DFT results

Within PET-OMAD-S (machine-learned potential), AuBr2ClK2Rb2 (No. 10) is found to have a polycrystalline shear wave velocity of 1.406 km s⁻¹ and a θ_D from the mean sound velocity of 140.1 K. AlBaGa3O7 (No. 173) was studied in MACE-MPA-0 (machine-learned potential), where its polycrystalline shear wave velocity equals 3.578 km s⁻¹ and its θ_D from the mean sound velocity equals 506.0 K. Within PET-OMat-S (machine-learned potential), HfZr2Fe7Co2 (C2) is found to have a polycrystalline shear wave velocity of 2.591 km s⁻¹ and a θ_D from the mean sound velocity of 359.3 K. Mo2TaW (No. 71) was studied in PBEsol, where its polycrystalline shear wave velocity equals 2.905 km s⁻¹ and its θ_D from the mean sound velocity equals 384.3 K. B4La2MnTi3 (No. 21) was studied in MACE-MPA-0 (machine-learned potential), where its polycrystalline shear wave velocity equals 2.333 km s⁻¹ and its θ_D from the mean sound velocity equals 310.3 K. Within PET-OMat-S (machine-learned potential), BiP6Sb7Se2 (No. 8) is found to have a polycrystalline shear wave velocity of 1.708 km s⁻¹ and a θ_D from the mean sound velocity of 192.4 K. Mg2Mo4NiRh5 (No. 139) was studied in MACE-MPA-0 (machine-learned potential), where its polycrystalline shear wave velocity equals 2.905 km s⁻¹ and its θ_D from the mean sound velocity equals 392.6 K. Within PBEsol, Cr3OsS4 (No. 2) is found to have a polycrystalline shear wave velocity of 3.506 km s⁻¹ and a θ_D from the mean sound velocity of 489.5 K. ordered Al2SiSe0.5S0.5 (No. 82) was studied in r2SCAN, where its polycrystalline shear wave velocity equals 3.843 km s⁻¹ and its θ_D from the mean sound velocity equals 451.3 K. Within PET-OMat-S (machine-learned potential), ordered Zr0.25Ti0.75CoGe (No. 8) is found to have a polycrystalline shear wave velocity of 2.853 km s⁻¹ and a θ_D from the mean sound velocity of 388.6 K. As2CdCuP2Sr4 (No. 8) was studied in SevenNet-0 (machine-learned potential), where its polycrystalline shear wave velocity equals 2.053 km s⁻¹ and its θ_D from the mean sound velocity equals 225.4 K. MnReTa2 (No. 51) was studied in HSE06, where its polycrystalline shear wave velocity equals 3.109 km s⁻¹ and its θ_D from the mean sound velocity equals 415.0 K. Within MACE-MPA-0 (machine-learned potential), Ga2Ir2NiSiTi3 (No. 38) is found to have a polycrystalline shear wave velocity of 2.631 km s⁻¹ and a θ_D from the mean sound velocity of 359.5 K. Within rVV10, Au3BrCl2Te6 (No. 1) is found to have a polycrystalline shear wave velocity of 1.227 km s⁻¹ and a θ_D from the mean sound velocity of 132.4 K. Li2MgS2Se2Sn (No. 7) was studied in SevenNet-0 (machine-learned potential), where its polycrystalline shear wave velocity equals 1.988 km s⁻¹ and its θ_D from the mean sound velocity equals 227.9 K. Within r2SCAN, Ga3GdPd2 (No. 191) is found to have a polycrystalline shear wave velocity of 2.523 km s⁻¹ and a θ_D from the mean sound velocity of 323.3 K.